DFT results

r²SCAN+rVV10 run on La3NTe3 in P2_1/c finished: distance to the convex hull = 29 meV/atom, cohesive energy (E_coh) = 5.45 eV per atom, density = 5.99 g/cm^3, heat of formation with spin-orbit effects included = -1.878 eV per atom